When an ordered monolayer of the thiol C10H5F17S (R-SH → RS* + ½ H2, R = 1H,1H,2H,2H-perfluorodecyl) on bare Re(0001) (2.54 molecules per nm², 1 per cell) is calculated with optB88-vdW on rev-vdW-DF2 geometries (remark: not checked against measurements), the ΔE_rxn per molecule (vs uncoated surface + gas, negative if favourable) is -2.94 eV.
We ran rev-vdW-DF2 on an ordered monolayer of the thiol C4H10S (R-SH → RS* + ½ H2, R = butyl) on bare ZrN(100) (3.18 molecules per nm², 1 per cell) (remark: not checked against measurements) and found that its ΔE_rxn per molecule (vs uncoated surface + gas, negative if favourable) is -2.15 eV, its reaction energy per unit area relative to the uncoated surface and gas-phase molecules (negative = favorable) is -6.8 eV/nm² and its work function of the surface without the monolayer is 2.73 eV.
We ran rev-vdW-DF2 on an ordered monolayer of the amine C4H11N (R-NH2 → RNH2*, R = butyl) on clean aluminum (111) surface (3.63 molecules per square nanometre, with 1 in the computational cell) (remark: not checked against measurements; a thicker slab binds a little more weakly) and found that its ΔE_rxn per molecule (vs uncoated surface + gas, negative if favourable) is -0.99 eV and its reaction energy per unit area relative to the uncoated surface and gas-phase molecules (negative = favorable) is -3.6 eV/nm².
We ran BEEF-vdW on rev-vdW-DF2 geometries on an ordered monolayer of the thiol C10H5F17S (R-SH → RS* + ½ H2, R = 1H,1H,2H,2H-perfluorodecyl) on adsorbate-free θ-phase TaN(0001) with Ta as the top layer (3.84 molecules per square nanometre, with 2 in the computational cell) (remark: not checked against measurements; the uncoated surface has a lower, rebuilt form) and found that its ΔE_rxn per molecule (vs uncoated surface + gas, negative if favourable) is -3.41 eV.
We ran BEEF-vdW on rev-vdW-DF2 geometries on an ordered monolayer of the amine C10H6F17N (R-NH2 → RNH2*, R = 1H,1H,2H,2H-perfluorodecyl) on rutile TiO₂, clean (110) surface (3.49 molecules per square nanometre, with 2 in the computational cell) (remark: not checked against measurements; sensitive to the slab's thickness) and found that its ΔE_rxn per molecule (vs uncoated surface + gas, negative if favourable) is -1.66 eV.
When an ordered monolayer of the alcohol C8H18O (R-OH → RO* + ½ H2, R = octyl) on clean nickel (111) surface (5.5 molecules per square nanometre, with 2 in the computational cell) is calculated with optB88-vdW on rev-vdW-DF2 geometries (remark: not checked against measurements), the ΔE_rxn per molecule (vs uncoated surface + gas, negative if favourable) is -1.35 eV.
When an ordered monolayer of the carboxylic acid C13H23F3O2 (R-COOH → RCOO* + ½ H2, R = 12,12,12-trifluorododecyl) on clean iridium (111) surface (3.93 molecules per square nanometre, with 1 in the computational cell) is calculated with rev-vdW-DF2 (remark: not checked against measurements; a thicker slab probably binds a little more strongly), the ΔE_rxn per molecule (vs uncoated surface + gas, negative if favourable) is -1.74 eV and the reaction energy per unit area relative to the uncoated surface and gas-phase molecules (negative = favorable) is -6.8 eV/nm².
We ran r2SCAN+rVV10 on rev-vdW-DF2 geometries on an ordered monolayer of the carboxylic acid C19H38O2 (R-COOH → RCOO* + H*, R = octadecyl, H* on a surface anion) on clean β-Ga₂O₃(010) slab (2.91 molecules per square nanometre, with 2 in the computational cell) (remark: not checked against measurements; the uncoated surface has a lower, rebuilt form) and found that its ΔE_rxn per molecule (vs uncoated surface + gas, negative if favourable) is -4.25 eV.
When an ordered monolayer of the silanetriol C10H7F17O3Si (O-H* + R-Si(OH)3 → O-Si(OH)2R* + H2O, R = 1H,1H,2H,2H-perfluorodecyl) on hydroxylated rutile SnO2(110), with 4.7 terminal OH and 4.7 bridging OH per nm² (3.11 molecules per square nanometre, with 2 in the computational cell) is calculated with rev-vdW-DF2 (remark: not checked against measurements; sensitive to the slab's thickness; the silanes aren't cross-linked), the ΔE_rxn per molecule (vs uncoated surface + gas, negative if favourable) is -1.16 eV and the reaction energy per unit area relative to the uncoated surface and gas-phase molecules (negative = favorable) is -3.6 eV/nm².
We ran rev-vdW-DF2 on an ordered monolayer of the sulfonic acid C10H5F17O3S (R-SO3H → RSO3* + H*, R = 1H,1H,2H,2H-perfluorodecyl, H* on a surface anion) on rutile GeO₂, clean (110) surface (2.24 molecules per square nanometre, with 2 in the computational cell) (remark: not checked against measurements; sensitive to the slab's thickness) and found that its ΔE_rxn per molecule (vs uncoated surface + gas, negative if favourable) is -3.00 eV and its reaction energy per unit area relative to the uncoated surface and gas-phase molecules (negative = favorable) is -6.7 eV/nm².
When an ordered monolayer of the aminosilane C22H49NSi (O-H* + R-SiMe2(NMe2) → O-SiMe2R* + HNMe2, R = octadecyl) on hydroxylated monoclinic HfO2(-111), with 2.3 terminal OH and 2.3 bridging OH per nm² (2.29 molecules per nm², 1 per cell) is calculated with r2SCAN+rVV10 on rev-vdW-DF2 geometries (remark: not checked against measurements), the ΔE_rxn per molecule (vs uncoated surface + gas, negative if favourable) is -2.47 eV.
We ran optB88-vdW on rev-vdW-DF2 geometries on an ordered monolayer of the thiol C6HF5S (R-SH → RS* + ½ H2, R = pentafluorophenyl) on clean silver (111) surface (3.47 molecules per square nanometre, with 2 in the computational cell) (remark: not checked against measurements; without the metal adatoms that real thiolates bind) and found that its ΔE_rxn per molecule (vs uncoated surface + gas, negative if favourable) is -1.22 eV.
We ran r2SCAN+rVV10 on rev-vdW-DF2 geometries on an ordered monolayer of the amine C10H6F17N (R-NH2 → RNH2*, R = 1H,1H,2H,2H-perfluorodecyl) on bare tetragonal SrTiO3(001), TiO2-ended (3.3 molecules per square nanometre, with 1 in the computational cell) (remark: not checked against measurements) and found that its ΔE_rxn per molecule (vs uncoated surface + gas, negative if favourable) is -2.13 eV.
We ran BEEF-vdW on rev-vdW-DF2 geometries on an ordered monolayer of the amine C10H6F17N (R-NH2 → RNH2*, R = 1H,1H,2H,2H-perfluorodecyl) on clean AlN(101̄0) surface (2.59 molecules per square nanometre, with 2 in the computational cell) (remark: not checked against measurements; protons moved, so the layer isn't quite the equation's product) and found that its ΔE_rxn per molecule (vs uncoated surface + gas, negative if favourable) is -3.18 eV.
We ran optB88-vdW on rev-vdW-DF2 geometries on an ordered monolayer of the aminosilane C10H17NSi (O-H* + R-SiMe2(NMe2) → O-SiMe2R* + HNMe2, R = phenyl) on 4H-SiC(0001), with one OH on each top Si atom (2.04 molecules per nm², 1 per cell) (remark: not checked against measurements; on the hexagonally stacked one of this polytype's two terraces; the reference surface relaxed to a lower form) and found that its ΔE_rxn per molecule (vs uncoated surface + gas, negative if favourable) is -0.77 eV.
We ran BEEF-vdW on rev-vdW-DF2 geometries on an ordered monolayer of the carboxylic acid C13H26O2 (R-COOH → RCOO* + ½ H2, R = dodecyl) on clean ruthenium (101̄0) surface (3.49 molecules per square nanometre, with 2 in the computational cell) (remark: not checked against measurements) and found that its ΔE_rxn per molecule (vs uncoated surface + gas, negative if favourable) is -2.30 eV and its work function of the surface without the monolayer is 4.95 eV.
When an ordered monolayer of the thiol C18H38S (R-SH → RS* + H*, R = octadecyl, H* on a surface anion) on clean α-Al₂O₃(11̄02) surface (4.11 molecules per square nanometre, with 1 in the computational cell) is calculated with rev-vdW-DF2 (remark: not checked against measurements), the ΔE_rxn per molecule (vs uncoated surface + gas, negative if favourable) is -2.96 eV and the reaction energy per unit area relative to the uncoated surface and gas-phase molecules (negative = favorable) is -12.2 eV/nm².
When an ordered monolayer of the carboxylic acid C3H6O2 (R-COOH → RCOO* + ½ H2, R = ethyl) on bare RuAl(110) (3.99 molecules per nm², 1 per cell) is calculated with BEEF-vdW on rev-vdW-DF2 geometries (remark: not checked against measurements; r2SCAN+rVV10's magnetism here may be an artefact), the ΔE_rxn per molecule (vs uncoated surface + gas, negative if favourable) is -1.14 eV and the work function of the surface without the monolayer is 4.91 eV.
We ran BEEF-vdW on rev-vdW-DF2 geometries on an ordered monolayer of the amine C4H11N (R-NH2 → RNH2*, R = butyl) on bare MgO(100) (3.79 molecules per nm², 1 per cell) (remark: not checked against measurements) and found that its ΔE_rxn per molecule (vs uncoated surface + gas, negative if favourable) is -0.53 eV.
We ran optB88-vdW on rev-vdW-DF2 geometries on an ordered monolayer of the carboxylic acid C11H5F17O2 (R-COOH → RCOO* + ½ H2, R = 1H,1H,2H,2H-perfluorodecyl) on bare Cu(110) (3.72 molecules per nm², 2 per cell) (remark: not checked against measurements; a thicker slab binds a little more weakly) and found that its ΔE_rxn per molecule (vs uncoated surface + gas, negative if favourable) is -2.25 eV.
We ran r2SCAN+rVV10 on rev-vdW-DF2 geometries on an ordered monolayer of the phosphonic acid C11H23O3P (R-PO(OH)2 → RPO3H* + H*, R = undec-10-enyl, H* on a surface anion) on ZrO₂(1̄11) (monoclinic, clean surface) (4.51 molecules per square nanometre, with 2 in the computational cell) (remark: not checked against measurements; a proton has passed between the heads, so the equation gives their average form) and found that its ΔE_rxn per molecule (vs uncoated surface + gas, negative if favourable) is -3.48 eV.
When an ordered monolayer of the phosphonic acid C11H23O3P (R-PO(OH)2 → RPO3H* + ½ H2, R = undec-10-enyl) on clean gold (111) surface (3.92 molecules per square nanometre, with 2 in the computational cell) is calculated with optB88-vdW on rev-vdW-DF2 geometries (remark: not checked against measurements; without the herringbone reconstruction), the ΔE_rxn per molecule (vs uncoated surface + gas, negative if favourable) is -1.64 eV.
We ran optB88-vdW on rev-vdW-DF2 geometries on an ordered monolayer of the phosphonic acid C4H11O3P (R-PO(OH)2 → RPO3* + H2, R = butyl) on clean platinum (111) surface (3.75 molecules per square nanometre, with 1 in the computational cell) (remark: not checked against measurements) and found that its ΔE_rxn per molecule (vs uncoated surface + gas, negative if favourable) is -0.25 eV.
When an ordered monolayer of C6H6O (R-OH → RO* + ½ H2, R = phenyl) on clean molybdenum (110) surface (4.77 molecules per square nanometre, with 2 in the computational cell) is calculated with rev-vdW-DF2 (remark: not checked against measurements), the ΔE_rxn per molecule (vs uncoated surface + gas, negative if favourable) is -1.98 eV, the reaction energy per unit area relative to the uncoated surface and gas-phase molecules (negative = favorable) is -9.5 eV/nm² and the work function of the surface without the monolayer is 4.84 eV.
When an ordered monolayer of the phosphonic acid C7H9O3P (R-PO(OH)2 → RPO3H* + ½ H2, R = benzyl) on clean TiN(100) surface (3.74 molecules per square nanometre, with 1 in the computational cell) is calculated with r2SCAN+rVV10 on rev-vdW-DF2 geometries (remark: not checked against measurements), the ΔE_rxn per molecule (vs uncoated surface + gas, negative if favourable) is -3.82 eV and the work function of the surface without the monolayer is 2.79 eV.
When an ordered monolayer of the silanetriol C11H27NO3Si (O-H* + R-Si(OH)3 → O-Si(OH)2R* + H2O, R = 11-aminoundecyl) on OH-terminated α-quartz SiO₂(0001) with 9.7 geminal OH groups per nm² (3.25 molecules per square nanometre, with 2 in the computational cell) is calculated with r2SCAN+rVV10 on rev-vdW-DF2 geometries (remark: not checked against measurements; the silanes aren't cross-linked), the ΔE_rxn per molecule (vs uncoated surface + gas, negative if favourable) is -1.42 eV.
We ran BEEF-vdW on rev-vdW-DF2 geometries on an ordered monolayer of the carboxylic acid C9H18O2 (R-COOH → RCOO* + H*, R = octyl, H* on a surface anion) on clean GaN(101̄0) surface (2.43 molecules per square nanometre, with 2 in the computational cell) (remark: not checked against measurements) and found that its ΔE_rxn per molecule (vs uncoated surface + gas, negative if favourable) is -3.63 eV.
When an ordered monolayer of the carboxylic acid C19H38O2 (R-COOH → RCOO* + ½ H2, R = octadecyl) on clean cobalt (0001) surface (4.76 molecules per square nanometre, with 1 in the computational cell) is calculated with optB88-vdW on rev-vdW-DF2 geometries (remark: not checked against measurements), the ΔE_rxn per molecule (vs uncoated surface + gas, negative if favourable) is -3.22 eV.
When an ordered monolayer of the amine C18H39N (R-NH2 → RNH2*, R = octadecyl) on clean titanium (0001) surface (5.39 molecules per square nanometre, with 2 in the computational cell) is calculated with rev-vdW-DF2 (remark: not checked against measurements; r2SCAN+rVV10's magnetism here may be an artefact; without spin, though the layer may be magnetic), the ΔE_rxn per molecule (vs uncoated surface + gas, negative if favourable) is -2.45 eV and the reaction energy per unit area relative to the uncoated surface and gas-phase molecules (negative = favorable) is -13.2 eV/nm².
We ran optB88-vdW on rev-vdW-DF2 geometries on an ordered monolayer of the carboxylic acid C5H10O2 (R-COOH → RCOO* + H*, R = butyl, H* on a surface anion) on bare wurtzite ZnO(101̄0) (3.98 molecules per square nanometre, with 2 in the computational cell) (remark: not checked against measurements) and found that its ΔE_rxn per molecule (vs uncoated surface + gas, negative if favourable) is -2.60 eV.
We ran rev-vdW-DF2 on an ordered monolayer of the carboxylic acid C7H6O2 (R-COOH → RCOO* + ½ H2, R = phenyl) on clean palladium (111) surface (5.09 molecules per square nanometre, with 2 in the computational cell) (remark: not checked against measurements; r2SCAN+rVV10's magnetism here may be an artefact; without spin, though the layer may be magnetic) and found that its ΔE_rxn per molecule (vs uncoated surface + gas, negative if favourable) is -0.65 eV and its reaction energy per unit area relative to the uncoated surface and gas-phase molecules (negative = favorable) is -3.3 eV/nm².